First-principles data

Sn4 Te5 Zn1 (R-3m, No. 166) by r²SCAN -> N(E) within ~0.2 eV of E<sub>F</sub> 0.125 states/eV per atom
Ag1 Fe8 (I4/mmm, No. 139), spin-unpolarized by GGA-PBEsol -> N(E) within ~0.2 eV of E<sub>F</sub> 1.483 states/eV per atom, ΔE relative to the FM-initialized calculation 91.40 meV per Fe atom
Al1 Au7 (P2/m, No. 10) by BEEF-vdW -> N(E) within ~0.2 eV of E<sub>F</sub> 0.330 states/eV per atom
Ni1 Ru5 W2 (Amm2, No. 38), (001) in-plane biaxial strain of +2%, no out-of-plane cell relaxation by HSEsol (remark: doubtful: the average over energy may be far from the value at the Fermi level itself, and can even change the other way) -> N(E) within ~0.2 eV of E<sub>F</sub> 0.444 states/eV per atom
Mo1 Pd3 Si5 (P3m1, No. 156), fixed MoNi<sub>3</sub>Si<sub>5</sub> cell by GGA-PBEsol -> N(E) within ~0.2 eV of E<sub>F</sub> 0.416 states/eV per atom
NbPt5Zn2 (I4/mmm), -1% biaxial strain in the (001) plane by r²SCAN -> N(E) within ~0.2 eV of E<sub>F</sub> 0.368 states/eV per atom, strain energy 2.485 meV/atom, mean in-plane stress σ<sub>∥</sub> (positive = tensile) -2.667 GPa
TiCo (Pm-3m), -3.6% uniaxial strain along [111] by GW (G0W0@PBEsol) -> N(E) within ~0.2 eV of E<sub>F</sub> 0.728 states/eV per atom, spin polarization near E<sub>F</sub> 55.90 %
Al3 Cu1 Ir1 Pt1 (Pmm2, No. 25) by BEEF-vdW -> N(E) within ~0.2 eV of E<sub>F</sub> 0.529 states/eV per atom
Co1 Ir2 Ta1 (Amm2, No. 38) by vdW-DF2 -> N(E) within ~0.2 eV of E<sub>F</sub> 0.591 states/eV per atom
Co8 Nb1 W1 (P4/m, No. 83) by WC -> N(E) within ~0.2 eV of E<sub>F</sub> 1.241 states/eV per atom, spin polarization near E<sub>F</sub> -43.48 %, largest local magnetic moment (spin contribution) 1.278 μB
Ag2 Br1 Cl5 V1 (I4mm, No. 107) by GGA-PBEsol -> N(E) within ~0.2 eV of E<sub>F</sub> 0.574 states/eV per atom, spin polarization near E<sub>F</sub> 84.22 %, largest local magnetic moment (spin contribution) 1.318 μB
TiCu2Al (P63/mmc), +0.75% biaxial strain in the (0001) plane by GGA-PBEsol -> N(E) within ~0.2 eV of E<sub>F</sub> 0.431 states/eV per atom, strain energy 1.278 meV/atom, mean in-plane stress σ<sub>∥</sub> (positive = tensile) 2.345 GPa
Ge1 Ni1 V1 (P-6m2, No. 187), shear strain of +3% between the [0001] and [1-100] directions by LDA -> N(E) within ~0.2 eV of E<sub>F</sub> 1.051 states/eV per atom, average v<sub>F</sub> 1.838 10⁵ m/s
YbAu2 (Fd-3m) by TPSS -> N(E) within ~0.2 eV of E<sub>F</sub> 0.554 states/eV per atom
Au1 C2 Ge1 Hf4 (P-6m2, No. 187), biaxial ε<sub>∥</sub> = -3%, (0001) plane by MVS -> N(E) within ~0.2 eV of E<sub>F</sub> 0.439 states/eV per atom
Hf1 Nb1 S2 Te2 (P3m1, No. 156) by MS-PBEl -> N(E) within ~0.2 eV of E<sub>F</sub> 0.591 states/eV per atom
Co5 Mn1 P1 (P4/mmm, No. 123) by WC -> N(E) within ~0.2 eV of E<sub>F</sub> 1.011 states/eV per atom, spin polarization near E<sub>F</sub> 27.31 %, largest local magnetic moment (spin contribution) 1.309 μB
Co1 Ni2 Pt1 Si4 (I4mm, No. 107), biaxial ε<sub>∥</sub> = -2.4%, (001) plane by GGA-PBEsol -> N(E) within ~0.2 eV of E<sub>F</sub> 0.338 states/eV per atom, strain energy 13.84 meV/atom, mean in-plane stress σ<sub>∥</sub> (positive = tensile) -8.118 GPa
Ag1 Al2 S4 (P-42m, No. 111) by N12 -> N(E) within ~0.2 eV of E<sub>F</sub> 0.621 states/eV per atom
Cl1 P1 Ta1 (Cm, No. 8), (001) in-plane biaxial strain of +2%, no out-of-plane cell relaxation by r²SCAN+D3(BJ) -> N(E) within ~0.2 eV of E<sub>F</sub> 0.243 states/eV per atom, strain energy 8.466 meV/atom, mean in-plane stress σ<sub>∥</sub> (positive = tensile) 3.529 GPa
Mo5 Ta2 V1 (I4/mmm, No. 139) by WC -> N(E) within ~0.2 eV of E<sub>F</sub> 0.544 states/eV per atom
Mg1 Mn2 Rh3 (P4/mmm, No. 123) by MS1 -> N(E) within ~0.2 eV of E<sub>F</sub> 0.830 states/eV per atom, spin polarization near E<sub>F</sub> 64.22 %, largest local magnetic moment (spin contribution) 3.689 μB
Ni1 Si3 Zr1 (Cmmm, No. 65), pressurized to 6 GPa by LDA -> N(E) within ~0.2 eV of E<sub>F</sub> 0.205 states/eV per atom
Ag1 Pd2 Sr2 (P4/mbm, No. 127) by GGA-PBEsol (remark: doubtful) -> N(E) within ~0.2 eV of E<sub>F</sub> 0.504 states/eV per atom